With r2SCAN+rVV10, we obtain for LuNaCs2As2 (Ibam) a mean energy of the filled arsenic 4s states measured from the valence band edge of -9.19 eV, a 4p orbital population per As atom (occupied states) of 4.4 and a mean energy of the filled arsenic 4p states measured from the valence band edge of -1.06 eV.
Calculations on Ga3AsTeSe2 (Cm) with r2SCAN+rVV10 yield a mean energy of the filled arsenic 4p states measured from the valence band edge of -3.43 eV, a 5s orbital population per Te atom (occupied states) of 1.7, a mean energy of the filled tellurium 5s states measured from the valence band edge of -11.26 eV, a 5p orbital population per Te atom (occupied states) of 4.1, a mean energy of the filled tellurium 5p states measured from the valence band edge of -3.03 eV and a 4p orbital population per Se atom (occupied states) of 4.4.
Calculations on Pb2ScUS6 (P21/c) with r2SCAN yield a mean energy of the filled uranium 5f states measured from the valence band edge of -0.85 eV, a 3p orbital population per S atom (occupied states) of 4.6 and a mean energy of the filled sulfur 3p states measured from the valence band edge of -1.97 eV.
Calculations on HgCeSr2S5 (Cmc2_1) with r2SCAN+rVV10 yield a mean energy of the filled sulfur 3p states measured from the valence band edge of -1.94 eV.
With r2SCAN+rVV10, we obtain for CdTlNaCl4 (P2_1/m) a mean energy of the filled chlorine 3p states measured from the valence band edge of -1.56 eV.
Calculations on Ga2PdBr8 (C2/m) with r2SCAN+rVV10 yield a mean energy of the filled bromine 4p states measured from the valence band edge of -1.94 eV.
Calculations on UNaK2Cl6 (P2_1/c) with r2SCAN+U yield a mean energy of the filled chlorine 3p states measured from the valence band edge of -4.07 eV.
Calculations on Na3Tl3HgCl8 (R-3m) with r2SCAN+rVV10 yield a mean energy of the filled chlorine 3p states measured from the valence band edge of -1.80 eV.
With r2SCAN+rVV10, we obtain for ScHgCsSe3 (Cmcm) a mean energy of the filled selenium 4p states measured from the valence band edge of -2.15 eV.
With r2SCAN, we obtain for Ag2Cr3TaS8 (Pmna) a mean energy of the filled sulfur 3p states measured from the valence band edge of -3.47 eV.
Calculations on InGeSe (R-3m) with r2SCAN+rVV10 yield a mean energy of the filled germanium 4p states measured from the valence band edge of -3.31 eV, a 4p orbital population per Se atom (occupied states) of 4.5 and a mean energy of the filled selenium 4p states measured from the valence band edge of -3.15 eV.
With r2SCAN, we obtain for Cu2CeNa2S4 (C2/m) a mean energy of the filled sulfur 3p states measured from the valence band edge of -3.16 eV.
With r2SCAN, we obtain for chalcopyrite BeGeAs2 a mean energy of the filled arsenic 4p states measured from the valence band edge of -3.28 eV.
Calculations on Li2BaGeTeSe3 (Cm) with r2SCAN+rVV10 yield a mean energy of the filled tellurium 5s states measured from the valence band edge of -10.22 eV, a 5p orbital population per Te atom (occupied states) of 4.8, a mean energy of the filled tellurium 5p states measured from the valence band edge of -1.59 eV, a 4p orbital population per Se atom (occupied states) of 4.9 and a mean energy of the filled selenium 4p states measured from the valence band edge of -2.02 eV.
Calculations on HgCuTl2Br6 (C2/m) with r2SCAN+U+rVV10 yield a mean energy of the filled mercury 5d states measured from the valence band edge of -6.30 eV, a 4p orbital population per Br atom (occupied states) of 5.4 and a mean energy of the filled bromine 4p states measured from the valence band edge of -1.91 eV.
With r2SCAN+rVV10, we obtain for C4H11ClSi (Pna2_1) a mean energy of the filled chlorine 3p states measured from the valence band edge of -1.82 eV.
Calculations on Ce2Cs2TeS3 (P3m1) with r2SCAN+rVV10 yield a mean energy of the filled tellurium 5s states measured from the valence band edge of -10.67 eV, a 5p orbital population per Te atom (occupied states) of 4.7, a mean energy of the filled tellurium 5p states measured from the valence band edge of -2.11 eV, a 3p orbital population per S atom (occupied states) of 4.9 and a mean energy of the filled sulfur 3p states measured from the valence band edge of -3.06 eV.
With r2SCAN+rVV10, we obtain for TlIBr4 (C2/c) a mean energy of the filled bromine 4p states measured from the valence band edge of -1.98 eV.
Calculations on Pb2LiCsBr6 (R3) with r2SCAN+rVV10 yield a mean energy of the filled bromine 4p states measured from the valence band edge of -1.83 eV.
Calculations on tetradymite-type Bi2TeSe2 with r2SCAN+rVV10 yield a mean energy of the filled tellurium 5p states measured from the valence band edge of -2.05 eV, a 4p orbital population per Se atom (occupied states) of 4.4 and a mean energy of the filled selenium 4p states measured from the valence band edge of -2.33 eV.
With r2SCAN+U+rVV10, we obtain for InMnTlCl4 (P2_1/m) a mean energy of the filled indium 5s states measured from the valence band edge of -1.79 eV, a 5p orbital population per In atom (occupied states) of 0.7, a 3p orbital population per Cl atom (occupied states) of 5.5 and a mean energy of the filled chlorine 3p states measured from the valence band edge of -2.53 eV.
Calculations on Fe3Tl2S4 (Ibam) with r2SCAN yield a mean energy of the filled sulfur 3p states measured from the valence band edge of -3.68 eV.
Calculations on BiTeSe (C2/m) with r2SCAN+rVV10 yield a mean energy of the filled tellurium 5p states measured from the valence band edge of -2.53 eV, a 4p orbital population per Se atom (occupied states) of 4.5 and a mean energy of the filled selenium 4p states measured from the valence band edge of -2.41 eV.
With r2SCAN+rVV10, we obtain for Mg3K2SiAs4 (C222) a mean energy of the filled arsenic 4p states measured from the valence band edge of -1.97 eV.